Within optB86b-vdW, a (010) film of SrAu2AgGe (about 9 Å thick ({100} on the underlying tetragonal axes)) is found to have an electronic density of states near the Fermi level (within about 0.2 eV) of 0.442 states/eV per atom.

Within r2SCAN+rVV10, the point defect Vac(Cs)^0 in Cl4CsK2Rb (P2/m, no. 10) (periodic cell with 32 atoms) is found to have a calculated largest Eg near the Fermi energy of 5.495 eV and a calculated E_LUMO − E_HOMO of 0.000 eV.

Within PET-OMAD-S (machine-learned potential), Bi2GaHf3Zr3 (P-62m, no. 189) is found to have an incompressibility of 104 GPa.

Sc3Pd2Ni (P-3m1) was studied in SG4, where its electronic density of states near the Fermi level (within about 0.4 eV) equals 0.724 states/eV per atom.

Within SCAN, the point defect Vac(Sc)^0 in thortveitite (scandium pyrosilicate) (periodic cell with 33 atoms) is found to have a calculated largest Eg near the Fermi energy of 4.258 eV and a calculated E_LUMO − E_HOMO of 0.421 eV.

a KPSe5Ti(001) slab (C2/m, no. 12) (d_slab = 13.1 Å) was studied in HSE06, where its ionization energy equals 6.10 eV.

an AgBaCrTe3(010) slab (P2_1/m, no. 11) (d_slab = 8.5 Å) was studied in HISS, where its largest atomic spin magnetic moment equals 3.552 μB.

Within BLYP, the point defect Rh(i)^0 in Al5RhZr (P4/mmm, no. 123) (28-atom cell, chemical potentials of the pure elements) (remark: doubtful: it includes the strain energy of another functional's geometry) is found to have a defect formation enthalpy ΔHf of -0.63 eV.

The point defect Se(Sb) in Al2PSb (I-42d, no. 122) (on 1 of 10 sublattice sites) was studied in r²SCAN (remark: doubtful), where its ΔE_sub equals -0.18 eV.

The point defect Sb(Si) in Cr3Si-type Nb3Si (on 1 of 8 sublattice sites) was studied in r2SCAN+SOC, where its electronic density of states near the Fermi level (within about 0.4 eV) equals 0.987 states/eV per atom.

Within HISS, the point defect Si(Ti) (11-fold site) in SnTi2 (P6_3/mmc, no. 194) (on 1 of 24 sublattice sites) is found to have an electronic density of states near the Fermi level (within about 0.4 eV) of 0.424 states/eV per atom.

Within LDA, a CdPb5S6(10-10) slab (P-3m1, no. 164) (d_slab = 10.7 Å) is found to have a calculated minimum vertical band gap of 0.831 eV.

Within TASK, a Hf2InN(11-20) slab (R3m, no. 160) (d_slab = 9.6 Å) is found to have an electronic density of states near the Fermi level (within about 0.2 eV) of 0.411 states/eV per atom.

The point defect P(Se) in AsLaSeSr (R3m, no. 160) (on 1 of 7 sublattice sites) was studied in HSE06, where its calculated largest Eg near the Fermi energy equals 1.202 eV and its calculated E_LUMO − E_HOMO equals 0.000 eV.

The point defect N(i)^0 in AlGaN4Sc2 (I-4, no. 82) (periodic cell with 32 atoms) was studied in HSE06, where its calculated E_LUMO − E_HOMO equals 1.627 eV, its net spin magnetization integrated over the cell equals 1 μB and its largest atomic spin magnetic moment equals 0.183 μB.

Hg2STe5Zn4 (P1, no. 1) was studied in r²SCAN, where its lattice parameter along the a axis equals 4.354 Å, its cell length b equals 8.695 Å and its unit-cell parameter c equals 9.741 Å.

Within PET-OMAD-S (machine-learned potential), vanadium replacing Nb (site 2 of 2) in CN4Nb3Ta2 (P-6m2, no. 187) (on 1 of 12 sublattice sites) is found to have a ΔE_sub of 0.33 eV.

As2AuBaPt (P4/nmm, no. 129) was studied in r²SCAN, where its lattice parameter along the a axis equals 4.619 Å and its unit-cell parameter c equals 10.29 Å.

an AgBaGaGe2(100) slab (I-4m2, no. 119) (d_slab = 6.9 Å) was studied in TM, where its electronic density of states near the Fermi level (within about 0.2 eV) equals 0.424 states/eV per atom.

Within PBEsol, a BaCdS2(001) slab (Pnma, no. 62) (d_slab = 13.8 Å) is found to have an electron affinity of 3.82 eV.

a Ga2MoTi2(101) slab (P4/mbm, no. 127) (d_slab = 12.1 Å) was studied in HSE12s (remark: doubtful: it includes the strain energy of another functional's geometry), where its γ_surf equals 2.18 J m-2.

Within WC, a neutral N vacancy (next to 5 Hf and 1 Nb) in Hf4NbN5 (I4/m) (30-atom cell, from the pure elements) (remark: doubtful: it includes the strain energy of another functional's geometry) is found to have a defect formation enthalpy ΔHf of 3.93 eV.

V substituting for Nb (site 2 of 2) in Nb2W2S5Te3 (P3m1) (1 in 6) was studied in HSE06+D3(BJ), where its electronic density of states near the Fermi level (within about 0.4 eV) equals 0.170 states/eV per atom and its largest atomic spin magnetic moment equals 1.650 μB.

Within PBEsol, the point defect I(Se) in AgCu8Se6 (R-3, no. 148) (on 1 of 12 sublattice sites) (remark: doubtful: the cells may differ in a second way, such as a distortion that only some of them made, so their differences needn't come from the stated change) is found to have a ΔE_sub of -0.13 eV.